DFT results

We ran RPBE on Rh/NiSi(010) (single adatom, clean surface, Pnma setting with b shortest) (remark: the same calculation in r2SCAN+rVV10 missed its lab check on barriers; the thin slab distorts; the surface is metastable, as it has a lower form) and found that its Ed (hopping, second easiest direction) is 2.611 eV. We ran ωB97M-V//ωB97X-D3(BJ) on the gas-phase dissociative electron attachment e⁻ + i-C3F7I → CF3CFI⁻ + CF3 (parent molecule: heptafluoro-2-iodopropane) (remark: not checked against measurements) and found that its Eth (thermochemical, 0 K) is 1.54 eV.